Computed values

Formula & Space group & System & Method & Mean distance between the dopant and its 7 nearest neighbours [angstrom] & per-atom volume change ΔV/V0 [%] \\
\hline
HfCu₂P₂ & P-3m1, #164 & O incorporated on the P sublattice (O_P), 1 out of 12 & DFT-PBEsol & 2.705 & 2.209 \\